Computed values

LaIr2GeP (P4/nmm)
functional: r²SCAN
bulk modulus K: 179 GPa

hafnium zirconium nickel antimonide (HfZr2Ni4Sb4) (I-42m)
functional: r²SCAN
size of the Zr NMR quadrupolar coupling CQ: 4.31 MHz
highest Zr NQR frequency: 1.29 MHz
electric field gradient (EFG) Vzz at nickel nuclei: -2.49 ×10²¹ V/m²
EFG asymmetry parameter η at the Ni site: 0.11
size of the Ni NMR quadrupolar coupling CQ: 9.75 MHz
highest Ni NQR frequency: 4.88 MHz